Crystal; Space group; System; Method; Remark; Result
InMe3 adsorbed on bare TiN(111), ending in Ti; -; coverage 1.08 per nm², reacted: split into InCH3 (on Ti) and 2 × CH3 (on Ti), 2 In-C bonds opened; r2SCAN+rVV10; "may include a change of the slab's magnetic state; the slab's magnetism is unchecked; the slab's magnetism is probably much exaggerated"; "shortest bond from adsorbate In to surface Ti 2.84 Å; shortest bond from adsorbate C to surface Ti 2.34 Å; shortest bond from adsorbate H to surface Ti 2.19 Å"
an extra O atom in amorphous WN; -; mean over cells, no tunneling; PBEsol + harmonic transition-state theory on rescaled r2SCAN geometries and vibrations; "not checked against measurements; the glass itself settled at a site, which makes this unsure; one hop may have a higher saddle; an unconverged hop may be higher; mostly host atoms move at a saddle, so the prefactor is poor; leaves out a cell with no converged saddle; for H in metallic glasses such barriers are mostly above the measured ones; a learned potential made the glass; may be off by several orders of magnitude"; "log10 of the diffusivity in m²/s (25 °C) -37.5; log10 of the diffusivity in m²/s (100 °C) -31.3; log10 of the diffusivity in m²/s (400 °C) -20.3"
O(2×1)/Mo(110) with threefold-hollow adsorption at θ_O = 0.5; -; "C atom (in C2F3O2; bonded to 3 F and C) of reacted CF3COOH (split into C2F3O2 (on Mo) and H (on Mo)), coverage 0.89 × 10¹⁴ cm⁻²"; RPBE ΔSCF on r2SCAN+rVV10 geometries; "its lab check passed, but had no case like this; other products may be lower"; core-level C 1s binding energy (from the Fermi level, calibrated to one measured line) 291.66 eV
N2 on clean Ta-terminated θ-TaN(0001); -; non-dissociative adsorption, θ = 1.12 nm⁻²; r2SCAN+rVV10; "this method missed its lab check; the surface is metastable, as it has a lower form"; adsorption energy (negative if bound) -3.13 eV
HfO2 film on the GaN(0001) substrate; -; "N atom (bonded to 4 Ga at 1.93 to 1.95 Å; 6.2 Å into the GaN from the interface at the N face (000-1) of GaN) in a stack"; r2SCAN ΔSCF on HSE06 geometries; "atoms' shifts narrowly missed their lab check; one small model of the interface"; core-level N 1s binding-energy shift (relative to the mean line inside the GaN) -0.01 eV
NH2-functionalized Si(100)-(2×1) with one NH2/H pair on each dimer, identically oriented throughout the row; -; reaction N-H* + AlMe3 → N-AlMe2* + CH4 (first ligand exchange), 1.18 nm² surface cell; transition-state theory on HSE06-D3(BJ)//r2SCAN+rVV10 with a CCSD(T) cluster correction; r2SCAN+rVV10 missed its lab check on barriers; "log10 of the rate of crossing the barrier in s⁻¹ (from the gas at 1 Torr, per free site, 300 °C) 0.3; log10 of the rate of crossing the barrier in s⁻¹ (from the gas at 1 Torr, per free site, 400 °C) 0.2; log10 of the rate constant of crossing the barrier in s⁻¹ (from the adsorbed state, 100 °C) -3.5; log10 of the rate constant of crossing the barrier in s⁻¹ (from the adsorbed state, 200 °C) -0.1; log10 of the rate constant of crossing the barrier in s⁻¹ (from the adsorbed state, 300 °C) 2.2; log10 of the rate constant of crossing the barrier in s⁻¹ (from the adsorbed state, 400 °C) 3.8"
tBuNH2 adsorbed on bare NiAl(110); -; coverage 1.08 per nm², intact; r2SCAN+rVV10; -; "net Bader charge on the adsorbate -0.09 e; work function change on adsorption -1.32 eV"
sinoite (N2OSi2); -; carbon at the nitrogen position (C(N)), C1-symmetric defect with net charge +1; r²SCAN; -; "mean distance from C to 3 Si neighbours (for the defect's C) 1.837 Å; net spin moment 0 μB"
amorphous InGaZnO4; -; "O atom (bonded to 2 In, 1 Ga and 1 Zn; 2.85 Å from the defect) at an O vacancy holding two H (charge 0; as two H on metals; the missing O was bonded to 2 In and 1 Zn; nearest metals In at 2.0 Å, In at 2.4 Å, Zn at 3.2 Å, Ga at 3.3 Å and Ga at 3.6 Å)"; r²SCAN; "such values missed their lab check; a learned potential made the glass"; "quadrupole coupling C_Q of ¹⁷O -2.32 MHz; field-gradient asymmetry η 0.37"
β-CSi; -; defect pair of a carbon monovacancy and boron at the carbon position (V(C)–B(C)), most stable configuration of each charge state; HSE; not checked against measurements; "change in formation energy at a hydrostatic volume change of -1.5% (charge +1, Fermi level at the valence band top) 82 meV; change in formation energy at a hydrostatic volume change of +1.5% (charge +1, Fermi level at the valence band top) -91 meV; change in formation energy at -2% biaxial strain in the (001) plane in the most favourable orientation (charge +1, Fermi level at the valence band top) 116 meV; change in formation energy at +2% biaxial strain in the (001) plane in the most favourable orientation (charge +1, Fermi level at the valence band top) -82 meV; change in formation energy at -1% strain under uniaxial stress along [110] in the most favourable orientation (charge +1, Fermi level at the valence band top) 73 meV; change in formation energy at +1% strain under uniaxial stress along [110] in the most favourable orientation (charge +1, Fermi level at the valence band top) -24 meV"
delta-CW; -; -; r2SCAN + Boltzmann transport; this method missed its lab check; "phonon-limited resistivity at 373 K (along a) 18.4 μΩ cm; phonon-limited resistivity at 373 K (along c) 18.2 μΩ cm; phonon-limited resistivity at 373 K (averaged over directions) 18.3 μΩ cm"
zinc blende SeZn; F-43m; chlorine interstitial (Cl(i)); DD-RSH-CAM; "a lower state may be missing; this method missed its lab check"; "transition level above valence band (+1/-1) 1.59 eV; transition level below conduction band (+1/-1) 1.49 eV"
P in place of one Si atom 0.3 Å below the Ni/Si-terminated NiSi(111) surface; -; axes b < a < c; RPBE on rescaled rev-vdW-DF2 geometries; the same calculation in rev-vdW-DF2 missed its lab check on pure metals; "substitution energy (P taken from gaseous PH3 minus 3/2 H2, Si returned to solid Si) -0.15 eV; segregation energy (from the like site 4.9 Å deep, negative if this site is favored) -0.48 eV"
gas-phase dissociative ionization e⁻ + Ru(Me-amd)(CO)2 → Ru(CO)2 + Me-amd⁺ (rearranged) + 2 e⁻; -; Me-amd: N,N'-dimethylacetamidinato; PBE0-D3(BJ)//ωB97X-D3(BJ); not checked against measurements; thermochemical threshold energy at 0 K 12.15 eV
amorphous SiO2 with 4.1 OH per nm²; -; "C atom (in C2H4O; bonded to H, O and C, and to O of the surface) of reacted MeCHO (inserted into a surface Si-O bond), coverage 0.69 per nm²"; r2SCAN ΔSCF on r2SCAN+rVV10 geometries; "not checked against measurements; one small patch, and a learned potential made the glass; the surface is metastable, as it has a lower form; other products may be lower"; "core-level C 1s binding-energy shift (relative to C bonded to H, O and C in gaseous MeCHO) 0.05 eV; initial-state part of the C 1s shift (relative to C bonded to H, O and C in gaseous MeCHO) 1.53 eV; final-state (screening) part of the C 1s shift (relative to C bonded to H, O and C in gaseous MeCHO) -1.48 eV"
gaseous hafnium tetrabromide (HfBr4); -; "Br atom (bonded to Hf; one of 4 alike), molecule in vacuo"; PBEsol ΔSCF on r2SCAN+rVV10 geometries; its lab check passed, but lacked some of these elements; "core-level Br 3d5/2 binding energy (from the vacuum level, calibrated to one measured line) 76.18 eV; core-level Br 3d5/2 binding-energy shift (relative to Br bonded to H in gaseous HBr) -1.18 eV"
Ru (0001), bare; -; reaction TiI4 → TiI3* + I*, 1.01 nm² surface unit cell; RPBE//r2SCAN+rVV10; "not checked against measurements; other bonds change too"; reaction energy (from the separated reactants to the adsorbed products) -3.09 eV
gas-phase dissociative ionization e⁻ + MgCl(SMe) → MgCl⁺ + SMe + 2 e⁻; -; -; CCSD(T)//ωB97X-D3(BJ); not checked against measurements; thermochemical threshold energy at 0 K 10.90 eV
isolated neutral He–Hg diatomic system; -; lowest-energy state found, zero impact parameter, as a function of c.m. collision energy; scalar-relativistic LDA; not checked against measurements; "distance of closest approach (at 1 eV) 1.887 Å; distance of closest approach (at 3 eV) 1.563 Å; distance of closest approach (at 10 eV) 1.225 Å; distance of closest approach (at 30 eV) 0.953 Å; distance of closest approach (at 100 eV) 0.687 Å; distance of closest approach (at 300 eV) 0.4859 Å"
clean (110) surface of molybdenum in comparison with amorphous SiO2 bearing 4.1 OH per square nanometer; -; "initial uptake of MoOCl4 after the inhibitor 3-hexyne (100 Pa; a full layer wherever it stays), precursor pressure at the surface 10 Pa"; transition-state theory on optB88-vdW//r2SCAN+rVV10 (no better than guessing on published processes); "r2SCAN+rVV10 missed its lab check on sticking probabilities; first steps on ideal surfaces, not a film's selectivity; one patch of a glass that a learned potential made; the slab has a lower form; this approach missed its lab check on selectivity; uptake on Mo(110) is rough"; log10 of the uptake rate on Mo(110) over that on SiO2 (250 °C) 1.0
e + NCl2Br → Cl + NClBr+ + 2e (dissociative ionization, gas phase); -; -; ωB97M-V//ωB97X-D3(BJ); not checked against measurements; thermochemical threshold energy at 0 K 11.35 eV
zircon-type HfO4Si; -; hydrogen interstitial (H(i)), charge 0, spin 1/2, about C2 symmetry, nucleus: O with 1 Si at 1.64 Å and 2 Hf at 2.14 to 2.21 Å, 2.04 Å from the atom with the most spin, mean of 2 alike; r2SCAN on HSE06 geometries; "this charge is never the stable one; in a test radical the isotropic part was over 25% off the all-electron value"; "isotropic ¹⁷O hyperfine coupling a -44.2 MHz; axial ¹⁷O hyperfine coupling b (A∥ = a + 2b) -11.1 MHz"
isolated neutral Sn–Lu diatomic system; -; lowest-lying state found, taken as positive with the positive pole at Lu; scalar-relativistic r2SCAN; -; "dipole moment (0.4 Å apart) 0.86 D; dipole moment (0.45 Å apart) 0.55 D; dipole moment (0.5 Å apart) 2.33 D; dipole moment (0.6 Å apart) 4.61 D; dipole moment (0.7 Å apart) 4.55 D; dipole moment (0.8 Å apart) 5.19 D"
wurtzite ZnO (10-10) slab model (space group P63mc, 6 cation layers, no substrate); -; clean surface, 2×1 supercell; r2SCAN+rVV10; not checked against measurements; "mean bond length in cation layer 1 (counted from the surface, mean of both faces) 1.923 Å; mean bond length in cation layer 2 (counted from the surface, mean of both faces) 1.969 Å; mean bond length in cation layer 3 (counted from the surface, mean of both faces) 1.969 Å"